DFT results

Sc-decorated Σ5 (210)[001] symmetric tilt GB in face-centred cubic Rh, segregant areal density 1.24 nm^-2 / DFT (r2SCAN) (remark: this method missed its lab check) / segregation energy at the most stable site, relative to the most stable site in bulk Rh (negative = bound) -0.55 eV